crystal & system & method & remark & result \\
\hline
In substituting for Hf near the a-HfO$_2$/a-InGa$_3$Zn$_2$O$_8$ interface & z = 5.7 Å into a-HfO$_2$ (z = 0 at interface 2), bonding neighbors: 7 O & HSE & one site in one model; a metastable level; the glass itself may hold the carrier; includes a wider rearrangement of the stack; this method missed its lab check & E(0/-1) − E$_V$, with E$_V$ of amorphous InGa$_3$Zn$_2$O$_8$ 0.40 eV; (0/-1) charge transition level below the CBM of amorphous InGa$_3$Zn$_2$O$_8$ 2.46 eV; E(0/-1) − E$_V$, with E$_V$ of amorphous HfO$_2$ 0.30 eV; (0/-1) charge transition level below the CBM of amorphous HfO$_2$ 5.26 eV \\
Mo substituting for Al near the a-Al$_2$O$_3$/a-InGa$_3$Zn$_2$O$_8$ interface & z = 0.0 Å into a-InGa$_3$Zn$_2$O$_8$ (z = 0 at interface 1), bonding neighbors: 5 O & r²SCAN & one site in one model; the glass itself may hold the carrier & E(+3/+2) − E$_V$, with E$_V$ of amorphous InGa$_3$Zn$_2$O$_8$ 0.63 eV; E(+2/+1) − E$_V$, with E$_V$ of amorphous InGa$_3$Zn$_2$O$_8$ 1.71 eV \\